Computed values

tetragonal lutetium lithium fluoride (LiLuF4) in No. 88 by DFT (r2SCAN) → low-frequency dielectric constant 7.6
monoclinic W4Ta2Er4TlRbO24 in No. 5 by PBE0 → low-frequency dielectric constant 16.2
monoclinic InGe2P in No. 8 by r²SCAN+rVV10 → low-frequency dielectric constant 14.7
monoclinic Al9Mg5YC10 in No. 8 by r²SCANh → low-frequency dielectric constant 22.1
rhombohedral B2P2O7F2 in No. 148 by DFT (r2SCAN) → low-frequency dielectric constant 4.4
SrMgZn2O4 in Pmn21 by DFT (r2SCAN) → low-frequency dielectric constant 8.4
monoclinic Zr3Ca2O8 in No. 12 by r²SCAN0 → low-frequency dielectric constant 14.6
Ba2Hg(BO3)2 in Pbca by r²SCAN0 → low-frequency dielectric constant 7.2